Relaxed structures from a DFT study of the reaction BH2* → BH* + H* (decomposition of an adsorbed fragment; the group's H moves to a surface C atom that is bonded to its site) at two bonded surface atoms (C-BH2 and bare C) on otherwise H-covered diamond(110)

They can include metastable forms, forms that only their symmetry keeps from distorting, and reference structures, such as a clean host or a free molecule. Many lattices were held, and may come from another functional. Learned potentials proposed many of the starting structures, and made any amorphous part.

A slab (1 B, 96 C and 48 H atoms, net moment 1 μB), relaxed in r2SCAN+rVV10 with the first 48 atoms held:
145
Lattice="10.0618 0 0 0 10.6722 0 0 0 20" pbc="T T F"
H 0 0.266 6
H 2.515 0.266 6
H 5.031 0.266 6
H 7.546 0.266 6
H 1.258 2.402 6
H 3.773 2.402 6
H 6.289 2.402 6
H 8.804 2.402 6
H 0 3.823 6
H 2.515 3.823 6
H 5.031 3.823 6
H 7.546 3.823 6
H 1.258 5.96 6
H 3.773 5.96 6
H 6.289 5.96 6
H 8.804 5.96 6
H 0 7.381 6
H 2.515 7.381 6
H 5.031 7.381 6
H 7.546 7.381 6
H 1.258 9.517 6
H 3.773 9.517 6
H 6.289 9.517 6
H 8.804 9.517 6
C 0 0.889 6.882
C 2.515 0.889 6.882
C 5.031 0.889 6.882
C 7.546 0.889 6.882
C 1.258 1.779 6.882
C 3.773 1.779 6.882
C 6.289 1.779 6.882
C 8.804 1.779 6.882
C 0 4.447 6.882
C 2.515 4.447 6.882
C 5.031 4.447 6.882
C 7.546 4.447 6.882
C 1.258 5.336 6.882
C 3.773 5.336 6.882
C 6.289 5.336 6.882
C 8.804 5.336 6.882
C 0 8.004 6.882
C 2.515 8.004 6.882
C 5.031 8.004 6.882
C 7.546 8.004 6.882
C 1.258 8.893 6.882
C 3.773 8.893 6.882
C 6.289 8.893 6.882
C 8.804 8.893 6.882
C 1.258 2.669 8.124
C 3.772 2.67 8.137
C 6.289 2.669 8.124
C 8.805 2.669 8.125
C 0 3.556 8.124
C 2.514 3.556 8.126
C 5.031 3.552 8.117
C 7.548 3.557 8.124
C 1.257 6.228 8.125
C 3.773 6.227 8.123
C 6.289 6.227 8.123
C 8.804 6.228 8.124
C 0 7.115 8.125
C 2.515 7.113 8.125
C 5.031 7.113 8.124
C 7.547 7.114 8.125
C 1.258 9.784 8.128
C 3.773 9.783 8.126
C 6.289 9.784 8.127
C 8.804 9.784 8.127
C 0 10.671 8.127
C 2.518 10.671 8.125
C 5.03 10.67 8.124
C 7.546 10.671 8.126
C 0.001 0.893 9.388
C 2.516 0.894 9.393
C 5.031 0.893 9.392
C 7.547 0.893 9.388
C 1.258 1.778 9.385
C 3.773 1.768 9.404
C 6.291 1.775 9.381
C 8.805 1.777 9.387
C 2.514 4.452 9.381
C 5.03 4.457 9.385
C 7.548 4.452 9.382
C 10.061 4.452 9.384
C 1.256 5.336 9.384
C 3.772 5.334 9.38
C 6.29 5.335 9.38
C 8.805 5.336 9.384
C 0 8.008 9.388
C 2.517 8.003 9.389
C 5.031 8.004 9.387
C 7.545 8.004 9.39
C 1.259 8.89 9.39
C 3.773 8.886 9.385
C 6.289 8.888 9.388
C 8.803 8.89 9.39
C 5.038 3.506 10.535
C 1.255 2.69 10.61
C 6.29 2.708 10.622
C 8.803 2.69 10.615
C 10.06 3.542 10.613
C 2.503 3.557 10.615
C 7.552 3.55 10.613
C 1.256 6.243 10.618
C 3.777 6.233 10.615
C 6.285 6.233 10.615
C 8.805 6.242 10.618
C -0.001 7.098 10.618
C 2.519 7.089 10.622
C 5.031 7.089 10.617
C 7.543 7.088 10.623
C 1.259 9.802 10.624
C 3.775 9.797 10.614
C 6.29 9.798 10.62
C 8.804 9.802 10.621
C 5.031 10.646 10.61
C 0.001 10.656 10.621
C 2.52 10.65 10.614
C 7.546 10.655 10.62
C 3.78 2.703 10.7
H 0 0.583 11.537
H 2.532 0.584 11.535
H 5.025 0.575 11.529
H 7.544 0.581 11.537
H 1.252 2.097 11.525
H 6.288 2.106 11.53
H 8.802 2.096 11.535
H 0.002 4.137 11.532
H 7.556 4.149 11.528
H 2.463 4.177 11.515
H 1.249 5.647 11.535
H 3.805 5.607 11.517
H 6.257 5.606 11.516
H 8.81 5.642 11.534
H 2.522 7.685 11.541
H 5.031 7.683 11.537
H 7.54 7.685 11.541
H 10.061 7.694 11.536
H 1.26 9.204 11.541
H 3.776 9.201 11.532
H 6.288 9.201 11.537
H 8.803 9.205 11.538
B 3.806 2.168 12.187
H 4.816 2.005 12.807
H 2.799 2.149 12.839

A slab (1 B, 96 C and 48 H atoms, net moment 1 μB), relaxed in r2SCAN+rVV10 with the first 48 atoms held:
145
Lattice="10.0618 0 0 0 10.6722 0 0 0 20" pbc="T T F"
H 0 0.266 6
H 2.515 0.266 6
H 5.031 0.266 6
H 7.546 0.266 6
H 1.258 2.402 6
H 3.773 2.402 6
H 6.289 2.402 6
H 8.804 2.402 6
H 0 3.823 6
H 2.515 3.823 6
H 5.031 3.823 6
H 7.546 3.823 6
H 1.258 5.96 6
H 3.773 5.96 6
H 6.289 5.96 6
H 8.804 5.96 6
H 0 7.381 6
H 2.515 7.381 6
H 5.031 7.381 6
H 7.546 7.381 6
H 1.258 9.517 6
H 3.773 9.517 6
H 6.289 9.517 6
H 8.804 9.517 6
C 0 0.889 6.882
C 2.515 0.889 6.882
C 5.031 0.889 6.882
C 7.546 0.889 6.882
C 1.258 1.779 6.882
C 3.773 1.779 6.882
C 6.289 1.779 6.882
C 8.804 1.779 6.882
C 0 4.447 6.882
C 2.515 4.447 6.882
C 5.031 4.447 6.882
C 7.546 4.447 6.882
C 1.258 5.336 6.882
C 3.773 5.336 6.882
C 6.289 5.336 6.882
C 8.804 5.336 6.882
C 0 8.004 6.882
C 2.515 8.004 6.882
C 5.031 8.004 6.882
C 7.546 8.004 6.882
C 1.258 8.893 6.882
C 3.773 8.893 6.882
C 6.289 8.893 6.882
C 8.804 8.893 6.882
C 1.257 2.669 8.124
C 3.773 2.673 8.117
C 6.29 2.669 8.126
C 8.804 2.669 8.124
C 0 3.556 8.124
C 2.515 3.556 8.124
C 5.032 3.556 8.137
C 7.546 3.557 8.124
C 1.258 6.227 8.126
C 3.774 6.227 8.124
C 6.287 6.227 8.125
C 8.804 6.227 8.126
C 0 7.114 8.127
C 2.516 7.114 8.127
C 5.031 7.115 8.126
C 7.546 7.114 8.127
C 1.258 9.784 8.125
C 3.773 9.785 8.124
C 6.289 9.785 8.125
C 8.804 9.783 8.125
C 0 10.67 8.124
C 2.515 10.671 8.123
C 5.031 10.671 8.123
C 7.547 10.67 8.125
C 0 0.89 9.383
C 2.514 0.891 9.38
C 5.032 0.891 9.38
C 7.548 0.891 9.385
C 1.256 1.773 9.382
C 3.774 1.769 9.384
C 6.289 1.774 9.382
C 8.805 1.774 9.384
C 0 4.449 9.386
C 7.547 4.448 9.385
C 2.513 4.45 9.381
C 5.032 4.458 9.405
C 1.257 5.333 9.388
C 3.773 5.332 9.392
C 6.288 5.333 9.393
C 8.804 5.333 9.387
C 0.001 8.008 9.389
C 2.516 8.009 9.388
C 5.031 8.012 9.385
C 7.545 8.009 9.389
C 1.259 8.894 9.39
C 3.773 8.894 9.387
C 6.288 8.895 9.389
C 8.805 8.891 9.388
C 3.766 2.72 10.533
C 1.253 2.676 10.613
C 6.301 2.671 10.617
C 8.806 2.684 10.612
C 0.001 3.536 10.614
C 2.514 3.518 10.621
C 7.55 3.537 10.61
C 1.259 6.242 10.62
C 6.286 6.25 10.613
C 8.804 6.243 10.619
C 3.775 6.251 10.61
C 0 7.096 10.62
C 2.515 7.098 10.621
C 5.031 7.102 10.614
C 7.547 7.098 10.621
C 1.261 9.809 10.623
C 3.773 9.809 10.617
C 6.286 9.809 10.622
C 8.805 9.801 10.617
C 0 10.656 10.618
C 2.52 10.665 10.616
C 5.027 10.665 10.616
C 7.548 10.655 10.618
C 5.022 3.523 10.7
H 2.547 0.619 11.517
H 5 0.618 11.518
H 7.555 0.579 11.536
H 10.056 0.584 11.533
H 1.249 2.078 11.528
H 6.343 2.052 11.518
H 8.802 2.09 11.532
H 0.003 4.13 11.535
H 2.516 4.12 11.529
H 7.555 4.132 11.525
H 1.26 5.643 11.537
H 3.783 5.648 11.531
H 6.277 5.647 11.535
H 8.804 5.644 11.536
H 0.001 7.693 11.538
H 2.517 7.696 11.538
H 5.029 7.698 11.532
H 7.545 7.695 11.538
H 1.263 9.213 11.541
H 3.773 9.215 11.537
H 6.283 9.212 11.54
H 8.806 9.204 11.535
B 4.995 4.065 12.185
H 6.004 4.125 12.832
H 3.984 4.188 12.812

A slab (1 B, 96 C and 48 H atoms, net moment 1 μB), relaxed in r2SCAN+rVV10 with the first 48 atoms held:
145
Lattice="10.0618 0 0 0 10.6722 0 0 0 20" pbc="T T F"
H 0 0.266 6
H 2.515 0.266 6
H 5.031 0.266 6
H 7.546 0.266 6
H 1.258 2.402 6
H 3.773 2.402 6
H 6.289 2.402 6
H 8.804 2.402 6
H 0 3.823 6
H 2.515 3.823 6
H 5.031 3.823 6
H 7.546 3.823 6
H 1.258 5.96 6
H 3.773 5.96 6
H 6.289 5.96 6
H 8.804 5.96 6
H 0 7.381 6
H 2.515 7.381 6
H 5.031 7.381 6
H 7.546 7.381 6
H 1.258 9.517 6
H 3.773 9.517 6
H 6.289 9.517 6
H 8.804 9.517 6
C 0 0.889 6.882
C 2.515 0.889 6.882
C 5.031 0.889 6.882
C 7.546 0.889 6.882
C 1.258 1.779 6.882
C 3.773 1.779 6.882
C 6.289 1.779 6.882
C 8.804 1.779 6.882
C 0 4.447 6.882
C 2.515 4.447 6.882
C 5.031 4.447 6.882
C 7.546 4.447 6.882
C 1.258 5.336 6.882
C 3.773 5.336 6.882
C 6.289 5.336 6.882
C 8.804 5.336 6.882
C 0 8.004 6.882
C 2.515 8.004 6.882
C 5.031 8.004 6.882
C 7.546 8.004 6.882
C 1.258 8.893 6.882
C 3.773 8.893 6.882
C 6.289 8.893 6.882
C 8.804 8.893 6.882
C 2.515 -0.001 8.125
C 5.031 -0.001 8.125
C 1.258 2.669 8.125
C 3.773 2.67 8.127
C 6.289 2.669 8.126
C 8.804 2.669 8.125
C 0 3.556 8.125
C 2.515 3.556 8.125
C 5.031 3.555 8.133
C 7.546 3.556 8.124
C 1.258 6.227 8.125
C 3.774 6.227 8.123
C 6.288 6.228 8.122
C 8.804 6.227 8.125
C 0 7.114 8.125
C 2.516 7.113 8.126
C 5.031 7.114 8.123
C 7.546 7.113 8.126
C 1.258 9.783 8.125
C 3.773 9.785 8.125
C 6.289 9.785 8.125
C 8.804 9.783 8.125
C 0 10.67 8.125
C 7.546 10.671 8.125
C 0 0.891 9.385
C 2.515 0.893 9.387
C 5.031 0.893 9.387
C 7.547 0.892 9.387
C 1.257 1.775 9.385
C 3.774 1.778 9.387
C 6.287 1.777 9.386
C 8.805 1.775 9.385
C 0 4.449 9.386
C 2.514 4.449 9.385
C 7.548 4.449 9.385
C 5.032 4.454 9.396
C 1.258 5.333 9.386
C 3.774 5.332 9.385
C 6.288 5.333 9.385
C 8.804 5.334 9.386
C 0 8.006 9.387
C 2.517 8.006 9.387
C 5.031 8.012 9.381
C 7.545 8.006 9.387
C 1.258 8.89 9.388
C 3.773 8.892 9.385
C 6.289 8.892 9.386
C 8.804 8.889 9.388
C 1.255 2.685 10.614
C 3.765 2.684 10.623
C 6.299 2.682 10.619
C 8.806 2.686 10.615
C 0 3.539 10.615
C 2.509 3.539 10.614
C 7.552 3.54 10.613
C 1.257 6.241 10.619
C 3.779 6.249 10.604
C 8.804 6.24 10.619
C 6.283 6.251 10.601
C 0 7.096 10.618
C 2.516 7.094 10.622
C 5.032 7.103 10.608
C 7.546 7.093 10.624
C 1.258 9.8 10.617
C 3.773 9.802 10.617
C 6.288 9.802 10.617
C 8.804 9.8 10.618
C 0 10.654 10.617
C 2.515 10.654 10.617
C 5.031 10.656 10.617
C 7.547 10.654 10.618
C 5.03 3.558 10.675
H 0 0.579 11.534
H 2.513 0.578 11.535
H 5.031 0.581 11.535
H 7.549 0.577 11.536
H 1.257 2.09 11.533
H 3.745 2.076 11.532
H 6.324 2.072 11.527
H 8.803 2.091 11.534
H 0 4.134 11.534
H 2.505 4.134 11.531
H 7.544 4.132 11.533
H 1.255 5.642 11.535
H 3.791 5.643 11.531
H 6.24 5.625 11.536
H 8.808 5.641 11.534
H 0 7.693 11.536
H 2.52 7.691 11.539
H 5.032 7.694 11.528
H 7.541 7.689 11.541
H 1.258 9.204 11.535
H 3.774 9.205 11.535
H 6.288 9.205 11.535
H 8.804 9.204 11.536
B 5.082 4.255 12.074
H 4.248 4.289 12.934
